DFT results

compound, space group, system, measured, theory, remark, result
FeSi-type ruthenium monosilicide(100) slab, -, -, -, the study of adsorption in HSE06 (starting from r2SCAN's structures), -, adsorption energy E_ads of H at the HSE06 level -0.46 eV
cubic Mn₂VGa, "Fm3̄m, cubic", -, -, DFT (r2SCAN), -, ΔEf -0.31 eV per atom
orthorhombic Ru₂Si₃ (diruthenium trisilicide), "Pbcn, orthorhombic", -, "band gap 0.7 eV (orthorhombic, bulk sample, from intrinsic conduction, high-temperature resistivity), density 6.95 g/cm³ (orthorhombic, Ru2Si3 type)", r2SCANh, -, theoretical Eg (direct) 1.10 eV; ρ_calc 7.01 g/cm³; energy relative to competing phases -21 meV/atom
rhombohedral Bi₂GeTe₄, "R3m, rhombohedral", -, "Bi2GeTe4 (R-3m): band gap 0.2 eV (0 K), band gap 0.18 eV", hybrid DFT (HSE06), -, theoretical Eg (direct) 0.57 eV; theoretical band gap including spin-orbit coupling 0.00 eV
triclinic CdGe₂O₅(110) slab, "P1̄, triclinic", -, -, DFT (r2SCAN), -, surface energy σ 0.74 J m-2
rhombohedral V₅Al₂C₃(0001) slab, "R3̄m, rhombohedral", -, -, "BEEF-vdW, on RPBE's structures", -, BEEF-vdW hydrogen adsorption energy E_ads -0.92 eV; ΔE_OH* (BEEF-vdW) -1.76 eV; BEEF-vdW adsorption energy of H relative to that of OH 0.84 eV
skutterudite Sn₃Ir₂Se₃(101̄1) slab, "R3̄, rhombohedral", -, -, r2SCAN+rVV10, -, surface energy σ 1.15 J m-2
tetragonal ordered Mg₀.₂₅Cd₀.₅Zn₀.₂₅Se(102) slab, "I4̄2m, tetragonal", -, -, r2SCAN+rVV10, -, surface energy σ 0.53 J m-2
Bi8CoIn3Nb4O28, P2, "(010) surface, no spin", -, DFT (r2SCAN), may be polar, surface energy σ 1.06 J m-2
alpha-MnMoO4, C2/m, (010) surface, -, DFT (r2SCAN), -, surface energy σ 0.36 J m-2
monoclinic LaB₃O₆ (lanthanum metaborate), "C2/c, monoclinic", -, -, hybrid DFT (HSE06), -, theoretical Eg (direct) 7.40 eV
PdSi, P213, (201) surface, -, DFT (r2SCAN), -, work function 4.71 eV
tetragonal Mg₂₄HgZn₄Ni₃O₃₂(001) slab, "I4/mmm, tetragonal", -, -, r2SCAN+U, -, surface energy σ 0.96 J m-2
tetragonal CaRhSi₃, "I4mm, tetragonal", -, -, DFT (r2SCAN), -, degree of elongation of the equilibrium particle shape 1.19; flatness of the equilibrium crystal habit 1; largest {hkl} Wulff area fraction 34.2 %; area-averaged γ of the equilibrium crystal shape (ECS) 1.15 J m-2; ΔEf (5 nm particle) -0.486 eV per atom; equilibrium morphology sphericity 0.95
orthorhombic Sc₆Co₅Ru, "Immm, orthorhombic", -, -, DFT (r2SCAN), -, ρ_calc 5.89 g/cm³; energy relative to competing phases 10 meV/atom; cohesive energy of the solid 4.85 eV per atom; electronic density of states at the Fermi level N(EF) 0.26 per eV per atom
Sr7Bi3O2, I4/mmm, -, -, r2SCAN+rVV10, -, ΔEf -1.72 eV per atom
monoclinic NaCaLaRuO₆, "Pc, monoclinic", -, -, DFT (r2SCAN), -, ΔEf -2.32 eV per atom
orthorhombic ScNiB₂(001) slab, "Pnma, orthorhombic", without spin polarization, -, DFT (r2SCAN), -, surface energy σ 2.02 J m-2
LiFeGeO4, R3, -, -, hybrid DFT (HSE06), -, volume 12.9 Å^3/atom
orthorhombic V₁₂Ga₃Ge, "Pmmm, orthorhombic", -, -, DFT (r2SCAN), -, ΔEf -0.27 eV per atom
tetragonal ScZr₂Si₂, "P4/mbm, tetragonal", -, -, r2SCAN+rVV10, -, shear modulus μ 91 GPa; Young's modulus 220 GPa
rhombohedral ordered Sn₀.₁₂₅Ge₀.₈₇₅Te, "R3m, rhombohedral", interstitial N atom (Nᵢ), -, a hydrogen-like model (on r2SCAN+rVV10's band mass), a hydrogen-like estimate, EA − E_VBM of the defect (HSE06) 0.00 eV
Cu7Si, P-6m2, -, -, DFT (r2SCAN), -, ΔEf -0.04 eV per atom
cubic Be₃₂OSe₃₁, "P4̄3m, cubic", -, -, DFT (r2SCAN), -, ρ_calc 4.24 g/cm³; energy relative to competing phases 37 meV/atom; cohesive energy of the solid 4.14 eV per atom
monoclinic Mg(IO₃)₂ (magnesium iodate), "P2₁, monoclinic", (100) facet, -, DFT (r2SCAN), a learned potential puts a cut that couldn't be used 0.09 J/m² lower, electron affinity at the semilocal level 3.65 eV; ionisation potential from a semi-local functional 7.82 eV
tetragonal YCo₂B₂, "I4/mmm, tetragonal", -, -, DFT (r2SCAN), -, ρ_calc 6.46 g/cm³; energy relative to competing phases -48 meV/atom; cohesive energy of the solid 5.72 eV per atom; electronic density of states at the Fermi level N(EF) 0.30 per eV per atom
LiPdTe, F-43m, (110) surface, -, DFT (r2SCAN), -, work function 4.54 eV
LuZnFeO4, R3m, -, -, the RPA on formation and cohesion (on r2SCAN's orbitals), -, RPA cohesive energy 5.16 eV per atom
tetragonal SrCu₄Sn₂(101) slab, "I4/mcm, tetragonal", -, -, DFT (r2SCAN), -, work function 3.86 eV
InSi6Te8, R-3, (0001) surface, -, r2SCAN+rVV10, -, surface energy σ 0.16 J m-2
monoclinic TlIn₅S₆, "P2₁/m, monoclinic", "neutral In monovacancy (V(In)), In-rich regime", -, DFT (r2SCAN), -, formation energy 2.48 eV
MgBe2Se3, Cmc21, (010) surface, -, the study of adsorption in HSE06+D4 (starting from r2SCAN+rVV10's structures), -, O adsorption energy (HSE06+D4) 1.32 eV; S adsorption energy (HSE06+D4) 0.28 eV; ΔE_O* − ΔE_S* at the HSE06-D4 level 1.04 eV